Fe7Co (Fmmm) by PBEsol+DMFT => largest lasting moment of a d shell in the paramagnet 0.757 μB, largest instantaneous moment of a d shell 1.969 μB
Y6Ge2Se3S (P-1), neutral Y vacancy (next to 3 Ge and 3 Se), 36-atom cell by DFT (LDA) => density of states within about 0.4 eV of the Fermi level 0.290 states/eV per atom